Computed values

Compound	System	Theory	Remark	Defect level E(+1/0) − E_v, (001) biaxial strain of +2% [eV]
sinoite (disilicon dinitride oxide)	complex formed by O on the N site and Si-site Al (O(N)–Al(Si)), in its lowest form at each charge	hybrid DFT (HSE06)	the supercell may bias an open shell's anisotropy; a charge isn't stable at this strain; not checked against measurements	-0.003